Q: What does r2SCAN+rVV10 give for a LaYTe3(011) slab (space group Cmcm) (top layer Te, then Te and Te)?
A: The surface relaxation Δz of the outer Te atoms (relative to the slab center, outward positive) is -0.09 Å.

Q: What does r²SCAN give for an Y4C5(100) slab (space group Pbam) (top layer Y, then C)?
A: The surface relaxation Δz of the outer Y atoms (relative to the slab center, outward positive) is -0.03 Å.

Task: estimate the r²SCAN result for a Ba9In4(001) slab (space group I4/m) (top layer Ba9In4, then Ba9In4).
Answer: surface relaxation Δz of the outer In atoms (relative to the slab center, outward positive) -0.20 Å

Q: What does r²SCAN give for the (01-12) surface plane of indium triphosphide (InP3) (space group R-3m) (top layer 2 P, then P)?
A: The surface relaxation Δz of the outer P atoms (relative to the slab center, outward positive) is -0.38 Å.